[PET-OMAD-S (machine-learned potential)] BiSb3SeTe5, neutral Te vacancy (site 2 of 5) in a sheet, 20-atom cell, from the pure elements: defect formation energy = 1.15 eV
[PBE] GeN2OSi (Cc, no. 9), neutral Si-on-Ge antisite (Si_Ge), 30-atom supercell, referenced to the pure elements (remark: doubtful: it includes the strain energy of another functional's geometry): defect formation energy = -2.75 eV
[PBEsol] NaAg2Br2I (P3m1), neutral Ag interstitial, 24-atom cell, from the pure elements: defect formation energy = 1.74 eV
[revTPSS] C15 HfZn2 (Fd-3m), neutral Hf vacancy, 24-atom cell, Zn-rich (remark: doubtful: it includes the strain energy of another functional's geometry): defect formation energy = 1.35 eV